First-principles data

1. Al32F (P-43m), no spin: r2SCAN E_f -0.1 eV per atom
2. In4Mn5Pd10Sb (#166): r2SCAN E_f -0.5 eV per atom
3. Hf2In3Mg3 (#123): r2SCAN E_f -0.1 eV per atom
4. BaPt2SbSn (#11): r2SCAN E_f -0.9 eV per atom